Q: What does PET-OMat-S (machine-learned potential) give for rhombohedral In2Ga2Al3As7 (R3m)?
A: The elastic constant C44 is 29.17 GPa, the Poisson's ratio (Hill average) is 0.262, the Vickers hardness (empirical estimate) is 5.004 GPa, the longitudinal speed of sound in a polycrystal is 4.740 km/s, the transverse speed of sound in a polycrystal is 2.693 km/s and the elastic Debye temperature is 303.6 K.

Task: estimate the PET-OMat-S (machine-learned potential) result for Pd3CoAg2 (P4/mmm).
Answer: highest zone-centre vibration of the computed cell 220.8 cm⁻¹